RPBE predicts that P at the Σ9 (221)[1-10] symmetric tilt grain boundary in fcc Cu (one solute atom per 0.77 nm²) (remark: only its sign in r2SCAN was checked against measurements) has a change in ideal work of separation per segregant atom, Rice-Wang thermodynamic model, segregant at its most favourable site on either fracture surface (negative if embrittling) of -0.59 eV. RPBE gives Si at the Σ5 (210)[001] symmetric tilt grain boundary in fcc Rh (one solute atom per 0.81 nm²) (remark: only its sign in r2SCAN was checked against measurements) a ΔW_sep per solute atom (Rice-Wang), as-cleaved solute site, negative for embrittlement of 0.26 eV. GGA-PBEsol gives substitutional Cu on the Al site at the Σ5 (210)[001] symmetric tilt grain boundary in L1₂-ordered Al3Sc (area per solute atom of 1.12 nm²) (remark: not checked against measurements) a change in ideal work of separation per segregant atom, Rice-Wang thermodynamic model, segregant at its most favourable site on either fracture surface (negative if embrittling) of 0.69 eV. GGA-PBEsol predicts that tungsten atom replacing aluminum at the Σ3 [1-10](111) symmetric tilt grain boundary in RuAl of CsCl type (area per solute atom of 0.62 nm²) (remark: not checked against measurements; the fracture surfaces are metastable) has a change in ideal work of separation per segregant atom, Rice-Wang thermodynamic model, segregant at its most favourable site on either fracture surface (negative if embrittling) of -0.86 eV. r²SCAN+rVV10 predicts that interfacial Al in the Cu(111)/two-layer graphene coincidence supercell (one solute per 0.66 nm² of interface, 12:13 surface-cell match, rotation angle 16.1°, graphene under -1.5% and -1.5% in-plane strain) (remark: the same calculation in r2SCAN missed its lab check; an idealized interface, with no sites tried inside the graphene) has a Rice-Wang strengthening energy per solute atom (negative if embrittling) with the solute on the graphene fracture surface of 3.67 eV and a change in the work of separation per area (solute on the graphene fracture surface) of 0.89 J/m². GGA-PBEsol gives O at the coincidence boundary between Mo (110) and Ti (0001) (solute coverage 1 atom per 1.05 nm², 15:14 coincidence cell, 0.4° rotation, Ti strained 1.4% and -0.6%) (remark: the same calculation in r2SCAN missed its lab check; an idealized interface, with no sites tried inside the Ti; the partner has distorted; a lower, rearranged form isn't counted) a ΔW_sep per solute atom (Rice-Wang), solute on the Ti fracture surface, negative for embrittlement of -1.20 eV. r²SCAN gives cobalt atom replacing iridium at the Σ3 [1-10](112) symmetric tilt grain boundary in IrAl of CsCl type (area per solute atom of 0.88 nm²) (remark: not checked against measurements) a change in ideal work of separation per segregant atom, Rice-Wang thermodynamic model, segregant at its most favourable site on either fracture surface (negative if embrittling) of 0.44 eV, a change in ideal work of separation per area, solute in its most stable free-surface site on either side of 0.08 J m-2 and a fracture-surface segregation energy, lowest over the sites of both surfaces, relative to substitutional solute in bulk IrAl (negative = attractive) of 0.38 eV. RPBE predicts that sulfur substituting for silicon at the Σ3 (112)[1-10] symmetric tilt grain boundary in fluorite CoSi2 (area per solute atom of 1.04 nm²) (remark: not checked against measurements; the fracture surfaces are metastable) has a change in ideal work of separation per segregant atom, Rice-Wang thermodynamic model, segregant at its most favourable site on either fracture surface (negative if embrittling) of -1.80 eV. RPBE predicts that interfacial Zn in the Cu(111)/Ti-TiN(111) coincidence interface (Ti-terminated TiN) (one solute atom per 0.66 nm², with TiN strained -2.4% and -2.4% to fit a 4:3 surface-cell match at 30° rotation) (remark: the same calculation in r2SCAN missed its lab check; an idealized interface, with no sites tried inside the TiN; the conductor would break within itself first) has a Rice-Wang strengthening energy per solute atom (positive = strengthening, negative = embrittling), solute remaining on the TiN surface of -0.09 eV. RPBE predicts that Cl at the coincidence interface of Mo(110) with N-terminated wurtzite AlN(000-1) (one solute atom per 0.84 nm², matched at 6:5 surface cells, rotated by 19.5°, AlN strained by 1.4% and -0.6%) (remark: the same calculation in r2SCAN missed its lab check; an idealized interface, with no sites tried inside the AlN) has a ΔW_sep per solute atom (Rice-Wang), solute on the Mo fracture surface, negative for embrittlement of -3.34 eV. RPBE predicts that interfacial O in the Rh(111)/N-TiN(111) coincidence interface (N-terminated TiN) (one solute atom per 1.00 nm², with TiN strained -0.4% and -0.4% to fit a 16:13 surface-cell match at 13.9° rotation) (remark: the same calculation in r2SCAN missed its lab check; an idealized interface, with no sites tried inside the TiN) has a Rice-Wang strengthening energy per solute atom (positive = strengthening, negative = embrittling), solute remaining on the TiN surface of -1.04 eV. RPBE predicts that F at the Σ19 (116) symmetric tilt grain boundary about [1-10] in bcc Mo (area per solute atom of 0.61 nm²) (remark: only its sign in r2SCAN was checked against measurements) has a change in ideal work of separation per segregant atom, Rice-Wang thermodynamic model, segregant at its most favourable site on either fracture surface (negative if embrittling) of -2.69 eV.